First-principles data

| compound | symmetry | system | theory | remark | result |
|---|---|---|---|---|---|
| C16H20S2 | P-1 | - | v2-sregTM | doubtful | hole effective mass (harmonic mean over directions) 3.276 m_0 |
| C<sub>12</sub>H<sub>24</sub>N<sub>2</sub>S<sub>2</sub> | No. 2 | - | HISS | doubtful | hole effective mass (harmonic mean over directions) 6.449 m_0 |
| Pb2SnSTe2 | I4/mmm | - | r2SCAN | - | hole effective mass (harmonic mean over directions) 0.107 m_0 |
| HfAg<sub>2</sub>Rb<sub>2</sub>S<sub>4</sub> | No. 21 | - | PBEsol | - | hole effective mass (harmonic mean over directions) 0.835 m_0; modulus of rigidity (Hill average) 13.23 GPa; E<sub>Hill</sub> 34.10 GPa; ν<sub>H</sub> 0.289; longitudinal sound speed in the polycrystalline material 3.031 km s⁻¹ |
| Zn<sub>2</sub>Cd<sub>3</sub>MgTe<sub>6</sub> | No. 8 | - | PBEsol | - | hole effective mass (harmonic mean over directions) 0.227 m_0 |
| HgCdCu<sub>4</sub>I<sub>8</sub> | No. 38 | - | r2SCAN | - | hole effective mass (harmonic mean over directions) 0.590 m_0 |
| C<sub>2</sub>N<sub>2</sub>Se | No. 61 | on the lattice of C2N2S | r²SCAN+D3(BJ) | - | hole effective mass (harmonic mean over directions) 1.759 m_0 |
| Ge<sub>2</sub>PN<sub>3</sub> | No. 4 | - | revTPSS | - | hole effective mass (harmonic mean over directions) 0.549 m_0; median of the optical transition energies 4.479 eV |
| C6H6AlIO2 | P-1 | at 2 GPa | rev-vdW-DF2 | doubtful | hole effective mass (harmonic mean over directions) 2.109 m_0 |
| p-chloranil (C<sub>6</sub>Cl<sub>4</sub>O<sub>2</sub>) | - | -1.5% biaxial strain in the (001) plane | r²SCAN+D3(BJ) | - | hole effective mass (harmonic mean over directions) 2.403 m_0 |
| GaZnAgS<sub>3</sub> | No. 8 | +2% biaxial strain in the (001) plane, other dimensions held | r2SCAN | doubtful | hole effective mass (harmonic mean over directions) 1.208 m_0 |
| GeI<sub>2</sub> | No. 186 | on the lattice of GeAt2 | EV93 | - | hole effective mass (harmonic mean over directions) 1.760 m_0 |
| C5H5NO3S | P21/c | at 6 GPa | PBEsol+D3 | doubtful | hole effective mass (harmonic mean over directions) 6.364 m_0 |
| AgBC<sub>4</sub>N<sub>4</sub> | No. 215 | at 1.5 GPa | HSE06 | doubtful | hole effective mass (harmonic mean over directions) 4.473 m_0 |
| CuLi<sub>3</sub>Br<sub>6</sub> | No. 146 | - | r2SCAN | doubtful: the gap is so narrow that the bands may be inverted | hole effective mass (harmonic mean over directions) 0.862 m_0 |
| TaCsSb<sub>2</sub>O<sub>8</sub> | No. 12 | - | PBEsol | doubtful | hole effective mass (harmonic mean over directions) 2.370 m_0 |
| Zn<sub>3</sub>MgSTe<sub>3</sub> | No. 38 | -1% uniaxial strain along [100] | r2SCAN | - | hole effective mass (harmonic mean over directions) 0.304 m_0; E<sub>strained</sub> − E<sub>unstrained</sub> 0.583 meV per atom; uniaxial stress σ (positive in tension) -0.633 GPa |
| GeH3Cl | Cmc21 | at 1 GPa | r²SCAN+D3(BJ) | doubtful | hole effective mass (harmonic mean over directions) 1.192 m_0 |
| Sn<sub>2</sub>CdMgCs<sub>4</sub> | No. 8 | - | r2SCAN | doubtful | hole effective mass (harmonic mean over directions) 0.940 m_0 |
| AgScSrTe<sub>3</sub> | No. 12 | - | optPBE-vdW | - | hole effective mass (harmonic mean over directions) 0.278 m_0; total-energy difference E − E_P21/m 45.98 meV per atom |
| Nb2MoO8 | Cmm2 | - | MGGAC | - | hole effective mass (harmonic mean over directions) 2.251 m_0 |
| C<sub>4</sub>Cl<sub>6</sub>Ge<sub>2</sub>O<sub>4</sub>Ru | No. 14 | at 3 GPa | r²SCAN+rVV10 | doubtful | hole effective mass (harmonic mean over directions) 3.147 m_0 |
| NbBiO<sub>4</sub> | No. 13 | - | revTPSS | - | hole effective mass (harmonic mean over directions) 0.828 m_0 |
| C<sub>12</sub>H<sub>12</sub>Cl<sub>4</sub>N<sub>2</sub>Ni | No. 2 | on the lattice of C12H12Cl4N2Pd | PBEsol | doubtful | hole effective mass (harmonic mean over directions) 4.009 m_0 |